DFT results

Compound	System	Method	Remark	Result
non-crystalline In–Ga–Zn oxide with [In]:[Ga]:[Zn] = 2:1:2	O atom (neighbours Ga at 1.86 Å (which has 4 O), In at 2.09 Å (4 O), In at 2.10 Å (6 O)), defect-free, melt-quenched sample 7, broadened by 1 eV, energy scale aligned to the experimental peak of ZnO	LAK with a full core hole on r2SCAN geometries	such values missed their lab check; a learned potential made the glass	O K-edge absorption threshold (taken at a cross-section of 0.25 Mb) 531.98 eV; intensity-weighted mean energy of the O K-edge absorption (528–548 eV) 538.20 eV; position of the 1st of 3 absorption peaks at the O K edge 533.4 eV; O K-edge NEXAFS peak energy (2nd peak out of 3) 535.5 eV; position of the 3rd of 3 oxygen K-edge X-ray absorption peaks 540.0 eV
amorphous In-Zn-O with In:Zn = 1:5	O atom (neighbours Zn at 1.90 Å (which has 4 O), Zn at 1.92 Å (4 O), Zn at 1.96 Å (4 O), In at 2.22 Å (5 O)), defect-free, melt-quenched sample 1, broadened by 1 eV, energy scale aligned to the experimental peak of ZnO	LAK with a full core hole on r2SCAN geometries	such values missed their lab check; a learned potential made the glass	O K-edge absorption threshold (taken at a cross-section of 0.25 Mb) 532.31 eV; intensity-weighted mean energy of the O K-edge absorption (528–548 eV) 538.57 eV; energy of the sole O K-edge XANES peak 534.2 eV
non-crystalline In–Ga–Zn oxide with [In]:[Ga]:[Zn] = 3:2:1	O atom (neighbours In at 2.09 Å (which has 5 O), In at 2.17 Å (6 O), In at 2.28 Å (6 O), In at 2.42 Å (6 O)), defect-free, melt-quenched sample 1, broadened by 1 eV, energy scale aligned to the experimental peak of ZnO	LAK with a full core hole on r2SCAN geometries	such values missed their lab check; a learned potential made the glass	O K-edge absorption threshold (taken at a cross-section of 0.25 Mb) 531.12 eV; intensity-weighted mean energy of the O K-edge absorption (528–548 eV) 538.26 eV; position of the 1st of 3 absorption peaks at the O K edge 532.7 eV; O K-edge NEXAFS peak energy (2nd peak out of 3) 539.8 eV; position of the 3rd of 3 oxygen K-edge X-ray absorption peaks 547.3 eV
amorphous In-Ga-O with In:Ga = 1:1	O atom (neighbours Ga at 1.85 Å (which has 4 O), Ga at 1.88 Å (4 O), Ga at 1.95 Å (4 O)), defect-free, melt-quenched sample 7, broadened by 1 eV, energy scale aligned to the experimental peak of ZnO	r2SCAN with half a core hole	such values missed their lab check; a learned potential made the glass	O K-edge absorption threshold (taken at a cross-section of 0.25 Mb) 533.22 eV; intensity-weighted mean energy of the O K-edge absorption (528–548 eV) 539.05 eV; position of the 1st of 2 absorption peaks at the O K edge 536.0 eV; O K-edge NEXAFS peak energy (2nd peak out of 2) 538.8 eV
amorphous In-Ga-Zn oxide (In:Ga:Zn = 2:3:1)	O atom (of a hydroxyl; neighbours Ga at 1.91 Å (which has 4 O), Ga at 1.98 Å (5 O), In at 2.50 Å (6 O); H at 0.983 Å; 0.98 Å from the defect) at interstitial H (charge +1; as a hydroxyl; nearest metals Ga at 2.4 Å, Ga at 2.5 Å, Ga at 2.8 Å, Ga at 2.8 Å and In at 3.2 Å), 1 eV broadening, energy scale calibrated to ZnO's measured peak	r2SCAN with half a core hole	such values missed their lab check; a learned potential made the glass	O K-edge absorption threshold (taken at a cross-section of 0.25 Mb) 534.75 eV; intensity-weighted mean energy of the O K-edge absorption (528–548 eV) 540.65 eV; position of the 1st of 3 absorption peaks at the O K edge 536.0 eV; O K-edge NEXAFS peak energy (2nd peak out of 3) 537.6 eV; position of the 3rd of 3 oxygen K-edge X-ray absorption peaks 541.1 eV
amorphous In-Ga-O with In:Ga = 1:5	hydroxyl's O at interstitial H (charge +1)	LAK with a full core hole on r2SCAN geometries	such values missed their lab check; a learned potential made the glass; some sites include a lasting rearrangement of the glass	mean O K-edge onset energy of the 9 sites coordinated by 1 In and 1 Ga (at a cross section of 0.25 Mb, 1 eV broadening, aligned to the experimental ZnO peak) 533.75 eV; mean O K-edge onset energy of the 4 sites coordinated by 1 In and 2 Ga (at a cross section of 0.25 Mb, 1 eV broadening, aligned to the experimental ZnO peak) 533.91 eV; normalized first moment of the O K-edge absorption spectrum over 528–548 eV (1 eV broadening, calibrated to the measured ZnO peak, 32-site average) 539.66 eV; spectral centre of mass of the O K-edge absorption (528 to 548 eV, 1 eV smearing, calibrated using the measured peak of ZnO, minimum among 32 sites) 539.08 eV; spectral centre of mass of the O K-edge absorption (528 to 548 eV, 1 eV smearing, calibrated using the measured peak of ZnO, maximum among 32 sites) 539.96 eV; site-to-site scatter of the normalized first moment of the O K-edge absorption spectrum (1σ, 32 sites) 0.18 eV
amorphous In-Ga-O with In:Ga = 1:2	O atom (neighbours Ga at 1.85 Å (which has 5 O), Ga at 1.93 Å (5 O), In at 2.18 Å (5 O)), defect-free, melt-quenched sample 1, broadened by 1 eV, energy scale aligned to the experimental peak of ZnO	r2SCAN with a full core hole	such values missed their lab check; a learned potential made the glass	O K-edge absorption threshold (taken at a cross-section of 0.25 Mb) 532.33 eV; intensity-weighted mean energy of the O K-edge absorption (528–548 eV) 538.69 eV; position of the 1st of 3 absorption peaks at the O K edge 535.1 eV; O K-edge NEXAFS peak energy (2nd peak out of 3) 540.2 eV; position of the 3rd of 3 oxygen K-edge X-ray absorption peaks 545.7 eV
amorphous In-Zn oxide (In:Zn = 1:1)	O atom (neighbours Zn at 2.06 Å (which has 4 O), Zn at 2.17 Å (5 O), In at 2.22 Å (6 O), In at 2.29 Å (6 O), In at 2.29 Å (6 O)), defect-free, quenched sample 6, 1 eV broadening, energy scale calibrated to ZnO's measured peak	LAK with a full core hole on r2SCAN geometries	such values missed their lab check; a learned potential made the glass	O K-edge absorption threshold (taken at a cross-section of 0.25 Mb) 532.17 eV; intensity-weighted mean energy of the O K-edge absorption (528–548 eV) 538.06 eV; position of the 1st of 2 absorption peaks at the O K edge 533.9 eV; O K-edge NEXAFS peak energy (2nd peak out of 2) 539.4 eV
non-crystalline In–Ga–Zn oxide with [In]:[Ga]:[Zn] = 1:4:1	mean spectrum of 8 random O atoms, defect-free, melt-quenched sample 6, broadened by 1 eV, energy scale aligned to the experimental peak of ZnO	r2SCAN with half a core hole	such values missed their lab check; a learned potential made the glass	O K-edge absorption threshold (taken at a cross-section of 0.25 Mb) 532.45 eV; intensity-weighted mean energy of the O K-edge absorption (528–548 eV) 539.11 eV; energy of the sole O K-edge XANES peak 535.2 eV
amorphous Ga-Zn-O with Ga:Zn = 2:1	O atom (neighbours Ga at 1.81 Å (which has 4 O), Zn at 1.93 Å (4 O), Zn at 1.95 Å (4 O)), defect-free, melt-quenched sample 7, broadened by 1 eV, energy scale aligned to the experimental peak of ZnO	r2SCAN with a full core hole	such values missed their lab check; a learned potential made the glass	O K-edge absorption threshold (taken at a cross-section of 0.25 Mb) 531.87 eV; intensity-weighted mean energy of the O K-edge absorption (528–548 eV) 538.78 eV; position of the 1st of 2 absorption peaks at the O K edge 536.2 eV; O K-edge NEXAFS peak energy (2nd peak out of 2) 544.6 eV
amorphous In-Zn oxide (In:Zn = 2:1)	O atom (neighbours In at 2.09 Å (which has 4 O), In at 2.15 Å (6 O), In at 2.16 Å (3 O); 2.3 Å from the defect) at an O vacancy (charge 0; the missing O was bonded to 2 In and 2 Zn; nearest metals In at 1.7 Å, Zn at 2.2 Å, In at 2.4 Å, Zn at 2.6 Å and Zn at 3.3 Å), 1 eV broadening, energy scale calibrated to ZnO's measured peak	r2SCAN with a full core hole	such values missed their lab check; a learned potential made the glass	O K-edge absorption threshold (taken at a cross-section of 0.25 Mb) 530.57 eV; intensity-weighted mean energy of the O K-edge absorption (528–548 eV) 538.12 eV; position of the 1st of 4 absorption peaks at the O K edge 533.1 eV; O K-edge NEXAFS peak energy (2nd peak out of 4) 537.1 eV; position of the 3rd of 4 oxygen K-edge X-ray absorption peaks 540.9 eV; O K-edge XAS peak position (4th of 4 peaks) 544.8 eV
non-crystalline In–Ga–Zn oxide with [In]:[Ga]:[Zn] = 2:1:3	O atom (neighbours Zn at 2.06 Å (which has 4 O), Zn at 2.13 Å (5 O), In at 2.14 Å (5 O), In at 2.16 Å (6 O)), defect-free, melt-quenched sample 4, broadened by 1 eV, energy scale aligned to the experimental peak of ZnO	LAK with a full core hole on r2SCAN geometries	such values missed their lab check; a learned potential made the glass	O K-edge absorption threshold (taken at a cross-section of 0.25 Mb) 531.03 eV; intensity-weighted mean energy of the O K-edge absorption (528–548 eV) 538.38 eV; position of the 1st of 3 absorption peaks at the O K edge 532.4 eV; O K-edge NEXAFS peak energy (2nd peak out of 3) 538.0 eV; position of the 3rd of 3 oxygen K-edge X-ray absorption peaks 540.3 eV
non-crystalline In–Ga–Zn oxide with [In]:[Ga]:[Zn] = 3:1:1	O atom (neighbours Zn at 1.89 Å (which has 4 O), In at 2.03 Å (5 O), In at 2.12 Å (5 O)), defect-free, melt-quenched sample 5, broadened by 1 eV, energy scale aligned to the experimental peak of ZnO	r2SCAN with half a core hole	such values missed their lab check; a learned potential made the glass	O K-edge absorption threshold (taken at a cross-section of 0.25 Mb) 531.26 eV; intensity-weighted mean energy of the O K-edge absorption (528–548 eV) 538.68 eV; position of the 1st of 4 absorption peaks at the O K edge 532.9 eV; O K-edge NEXAFS peak energy (2nd peak out of 4) 534.7 eV; position of the 3rd of 4 oxygen K-edge X-ray absorption peaks 537.5 eV; O K-edge XAS peak position (4th of 4 peaks) 540.9 eV
non-crystalline In–Ga–Zn oxide with [In]:[Ga]:[Zn] = 1:2:1	O atom (neighbours Ga at 1.81 Å (which has 4 O), Ga at 1.85 Å (4 O), Zn at 1.98 Å (4 O)), sample from quench run 5, no defects, structurally rearranged to lower energy, line broadening of 1 eV, absolute energy scale set by the measured peak of ZnO	r2SCAN with half a core hole	such values missed their lab check; a learned potential made the glass	O K-edge absorption threshold (taken at a cross-section of 0.25 Mb) 532.87 eV; intensity-weighted mean energy of the O K-edge absorption (528–548 eV) 539.51 eV; position of the 1st of 4 absorption peaks at the O K edge 535.2 eV; O K-edge NEXAFS peak energy (2nd peak out of 4) 537.4 eV; position of the 3rd of 4 oxygen K-edge X-ray absorption peaks 540.1 eV; O K-edge XAS peak position (4th of 4 peaks) 543.3 eV
amorphous In-Zn oxide (In:Zn = 1:3)	O atom (neighbours Zn at 1.94 Å (which has 4 O), Zn at 2.00 Å (3 O), Zn at 2.00 Å (4 O), Zn at 2.13 Å (4 O); 2.59 Å from the defect) at an O vacancy (charge 0; the missing O was bonded to 4 Zn; nearest metals Zn at 1.6 Å, Zn at 1.8 Å, Zn at 1.9 Å, Zn at 2.1 Å and Zn at 3.5 Å), 1 eV broadening, energy scale calibrated to ZnO's measured peak	LAK with a full core hole on r2SCAN geometries	such values missed their lab check; a learned potential made the glass	O K-edge absorption threshold (taken at a cross-section of 0.25 Mb) 531.52 eV; intensity-weighted mean energy of the O K-edge absorption (528–548 eV) 538.42 eV; position of the 1st of 3 absorption peaks at the O K edge 534.7 eV; O K-edge NEXAFS peak energy (2nd peak out of 3) 542.5 eV; position of the 3rd of 3 oxygen K-edge X-ray absorption peaks 547.3 eV
non-crystalline In–Ga–Zn oxide with [In]:[Ga]:[Zn] = 4:2:3	O atom (neighbours Ga at 1.86 Å (which has 4 O), In at 2.18 Å (6 O), In at 2.18 Å (6 O)), defect-free, melt-quenched sample 5, broadened by 1 eV, energy scale aligned to the experimental peak of ZnO	r2SCAN with half a core hole	such values missed their lab check; a learned potential made the glass	O K-edge absorption threshold (taken at a cross-section of 0.25 Mb) 531.90 eV; intensity-weighted mean energy of the O K-edge absorption (528–548 eV) 538.45 eV; position of the 1st of 3 absorption peaks at the O K edge 533.8 eV; O K-edge NEXAFS peak energy (2nd peak out of 3) 536.6 eV; position of the 3rd of 3 oxygen K-edge X-ray absorption peaks 538.6 eV